DFT results

With r2SCAN+rVV10, we obtain for C₁₄H₂₆N₂O₁₂Zn in P-1 an occupation n_2p per N atom of 3.7, an occupied N 2p band center relative to the valence band maximum of -4.15 eV, an occupation n_1s per H atom of 0.5, an occupied H 1s band center relative to the valence band maximum of -6.17 eV, an occupation n_3d per Zn atom of 10 and an occupied Zn 3d band center relative to the valence band maximum of -3.60 eV. Calculations on WK₂OCl₅ in I4mm with r2SCAN+U+rVV10 yield a distance to the convex hull of 0.0 meV per atom and a density of 3.39 g/cm3. With r2SCAN, we obtain for RbCs₁₃ in R-3 an electron population outside the atomic regions per formula unit of 0.05. With r2SCAN, we obtain for Al₁₃Mg₁₆ in R3m an unscreened plasma frequency of 4.15 eV, a v_F,rms of 6.37 ×10⁵ m/s, a ρ_0 × λ of 20.1 ×10⁻¹⁶ Ω m², a lowest plasma frequency ω_p of 3.81 eV, a largest principal value of ω_p of 4.31 eV and a best-axis ρλ of 19.0 ×10⁻¹⁶ Ω m². Calculations on Zn₂SrO₃ in Immm with r2SCAN yield a pressure derivative of the band gap of 19.0 meV/GPa, a computed band-gap deformation potential dE_g/d ln V of -2.51 eV, a computed hydrostatic deformation potential of the lowest direct gap (dE/d ln V) of -3.79 eV and a bulk modulus under hydrostatic loading of 132 GPa. Calculations on LiLaBe2H8 in P-3 with r2SCAN yield an occupation n_5d per La atom of 1.7, an occupied La 5d band center relative to the valence band maximum of -2.03 eV, an occupation n_4f per La atom of 0.2, an occupied La 4f band center relative to the valence band maximum of -0.63 eV, an occupation n_1s per H atom of 1.1 and an occupied H 1s band center relative to the valence band maximum of -1.80 eV. Calculations on SrCa2Zn2 in Cmmm with r2SCAN (remark: metallic, and in good metals electrons carry most of the heat) yield an electronic thermal conductivity at room temperature from the Wiedemann–Franz law (PBEsol) of 31 W/(m K), a B/G ratio of 1.84, a longitudinal elastic wave velocity (v_l) of 3.75 km s⁻¹, a shear sound velocity of 2.11 km s⁻¹, an average sound velocity of 2.34 km s⁻¹, a Debye temp. of 220 K and a lower limit of lattice thermal conductivity of 0.44 W/(m K). Calculations on Ga₂In₃Ag₆ in P-1 with r2SCAN yield an unscreened plasma frequency of 5.38 eV, a v_F,rms of 9.03 ×10⁵ m/s, a ρ_0 × λ of 16.2 ×10⁻¹⁶ Ω m², a lowest plasma frequency ω_p of 4.65 eV, a largest principal value of ω_p of 6.14 eV and a best-axis ρλ of 13.1 ×10⁻¹⁶ Ω m². With r2SCAN, we obtain for Pt₈NiMo₂ in C2/m a Fermi-level density of states of 0.89 per eV per atom. With r2SCAN, we obtain for CuAu in Pmma a nearest-neighbour Cu–Au distance of 2.66 Å. Calculations on CoFe₅ in P-3m1 with r2SCAN yield a local magnetic moment on Co of 1.95 μB. Calculations on BaPd2Zn in R-3m with r2SCAN yield an average net Bader charge per Ba atom of 1.24 e, an average net Bader charge per Pd atom of -0.70 e and an average net Bader charge per Zn atom of 0.16 e. With r2SCAN, we obtain for La2Rh3Cu7 in P2/m a mean Bader atomic volume of lanthanum of 20.4 Å³, a mean Bader atomic volume of rhodium of 19.0 Å³ and a mean Bader atomic volume of copper of 13.2 Å³. With r2SCAN, we obtain for Y2Ru2Ga2C in C2/m a lightness (L*) of 76, a CIE a* of 0.00, a color parameter b* of 3 and a C*_ab of 3. Calculations on RuNi₃Sc₄ in P4/mmm with r2SCAN yield a compression modulus of 124 GPa. With r2SCAN, we obtain for YbRa₂B₆O₁₂ in R-3 a R at λ = 450 nm of 7 %, a R at λ = 550 nm of 6 %, a R at λ = 633 nm of 6 % and a R at λ = 650 nm of 6 %. With r2SCAN+U, we obtain for RhFeMgO₄ in P4₁22 an average spin moment per Fe atom including induced moments of 5 μB. Calculations on Ba2BiInTe5 in Cmc21 with r2SCAN+rVV10 yield an occupied In 5s band center relative to the valence band maximum of -5.71 eV, an occupation n_5p per In atom of 1.8, an occupation n_5s per Te atom of 1.8, an occupied Te 5s band center relative to the valence band maximum of -10.10 eV, an occupation n_5p per Te atom of 4.8 and an occupied Te 5p band center relative to the valence band maximum of -1.57 eV. With r2SCAN+rVV10, we obtain for HgAg₂SiTe₂Se₂ in Fmm2 a pressure derivative of the band gap of 8.1 meV/GPa, a computed band-gap deformation potential dE_g/d ln V of -0.40 eV, a computed hydrostatic deformation potential of the lowest direct gap (dE/d ln V) of -0.29 eV and a bulk modulus under hydrostatic loading of 48.9 GPa. With r2SCAN+rVV10, we obtain for U₃Ag₂S₈ in C2/m a distance to the convex hull of 75 meV per atom, a cohesive energy (E_coh) of 4.99 eV/atom, a density of 6.18 g/cm3 and a formation energy per atom including spin-orbit coupling of -1.235 eV/atom. Calculations on Sn₂MgSc in P4/mmm with r2SCAN yield a Sc 3d partial density of states at the Fermi level per eV per Sc atom of 0.93, a Sn 5s partial density of states at the Fermi level per eV per Sn atom of 0.077 and a Sn 5p partial density of states at the Fermi level per eV per Sn atom of 0.37. Calculations on Nb₇Mg₅La₃Ba₉O₃₆ in Pmm2 with r2SCAN shifted to the HSE06 gap yield a direct absorption onset at α = 1 μm⁻¹ of 4.43 eV, a computed onset energy in excess of the band gap E_g of 0.47 eV, a direct absorption onset at α = 10 μm⁻¹ of 4.95 eV, an absorption coefficient at 589 nm from direct transitions of 0.00 per μm and a theoretical maximum power conversion efficiency of a 0.5 μm thick solar cell from direct absorption of 0.0 %. Calculations on ordered Sn₀.₂₅Ge₀.₇₅Se in Pmn2₁ with r2SCAN+rVV10 yield a b-axis hole effective mass of 0.35 m₀, a hole eff. mass (a direction) of 0.72 m₀ and a hole eff. mass (c direction) of 0.99 m₀. Calculations on Ti3Pt4Si4 in Immm with r2SCAN yield a mean Bader atomic volume of titanium of 10.8 Å³, a mean Bader atomic volume of platinum of 21.5 Å³ and a mean Bader atomic volume of silicon of 12.2 Å³. Calculations on AuFeZr₂ in P4/mmm with r2SCAN yield a ρλ along the worst axis of 22.6 ×10⁻¹⁶ Ω m². With r2SCAN, we obtain for Ca₃SiN₃F in C2/c an energy separation between the two highest valence bands of 0.00 eV. Calculations on Sr₃RhCmO₆ in R-3c with r2SCAN yield an occupation n_2p per O atom of 5.1 and an occupied O 2p band center relative to the valence band maximum of -3.15 eV. Calculations on Ni₁₅Mn₂Sc₂ in R-3m with r2SCAN yield a Sc 3d partial density of states at the Fermi level per eV per Sc atom of 0.41, a Mn 3d partial density of states at the Fermi level per eV per Mn atom of 0.33 and a Ni 3d partial density of states at the Fermi level per eV per Ni atom of 0.87. Calculations on AuRu₄Ti₅ in P4/mmm with r2SCAN yield a density of states at the Fermi energy including spin-orbit interaction of 0.45 per eV per atom. With r2SCAN, we obtain for CuAu-ordered Ga₀.₅Al₀.₅N in P-4m2 an average electron effective mass of 0.27 m₀. Calculations on GaAuY₂ in P2₁/m with r2SCAN yield an absorption cross section per particle volume (C_abs/V) for a small sphere immersed in water, 400 to 700 nm of 27 μm²/μm³ and an absorption cross section per particle volume (C_abs/V) for a small sphere immersed in water, 700 to 1350 nm of 6.1 μm²/μm³. In the lab, PbO2 (plattnerite, P42/mnm) shows a size of the birefringence of 0.005 (at 589 nm). In the lab, PbO2 (rutile type, P42/mnm) shows an electronic permittivity of 6.76 (from n squared). In the lab, PbO2 (tetragonal, P42/mnm) shows a refractive index of 2.229 (293 K). With r2SCAN shifted to the HSE06 gap, we obtain for lead(IV) oxide (PbO₂) in I4/m a n_∞ of 2.18, a clamped-ion dielectric permittivity ε(∞) of 4.75, an optical constant n at 589 nm of 2.52, a birefringence in the long-wavelength limit of 0.084, a Δn at 589 nm of 0.110 and a direct absorption onset at α = 1 μm⁻¹ of 1.97 eV.